WN in P63mc, (10-10) surface, 7.6 Å film by DFT (r2SCAN) → density of states N(E) averaged over approximately E_F ± 0.4 eV 0.542 states/eV per atom
Hf3ZrN4 in P4/mmm by TPSS → density of states N(E) averaged over approximately E_F ± 0.4 eV 0.314 states/eV per atom
TiPtSe2Te2 in Pm by rev-vdW-DF2 → density of states N(E) averaged over approximately E_F ± 0.4 eV 0.271 states/eV per atom
Hf2CS in R-3m, phosphorus replacing sulfur, site fraction 1/7 by DFT-PBE → density of states N(E) averaged over approximately E_F ± 0.4 eV 0.254 states/eV per atom